Calculated properties

We ran r2SCAN+rVV10 on an adsorbed rhenium cluster of 6 atoms on single-layer MoTe2 (lowest heaped or upright form) and found that its shortest Re-Re distance within the cluster is 2.43 Å, its shortest distance to a surface Te atom is 2.65 Å, its net Bader charge on the cluster is 0.47 e, its net Hirshfeld spin moment on the cluster is 1.8 μB and its adhesion energy against the free cluster frozen in this shape (positive if bound) is 5.53 eV.
We ran r2SCAN+rVV10 on r2SCAN geometries on (100) cleavage with V replacing Mo atoms at the fracture plane in cubic molybdenum [Im-3m, no. 229] (2.52 V per nm² or 1 per 4 primitive cells of the plane, neutral cell, cut between atomic planes 1.58 Å apart) (remark: the same calculation in r2SCAN missed its lab check; r2SCAN probably overstates the clean faces' magnetism) and found that its change in the relaxed work of separation per V atom (its segregation energy from the crystal to the new surface, negative if it embrittles) is -0.01 eV and its relative change in the relaxed work of separation (from the pure crystal's) is -0.1 %.